Calculated properties

We ran DFT-HSE06 on monoclinic B1 Li1 Rb2 S3 (space group No. 5) and found that its theoretical bandgap energy is 4.07 eV.
When Ce3UN6 (space group R-3) is calculated with DFT-HSE06, the theoretical bandgap energy is 2.47 eV.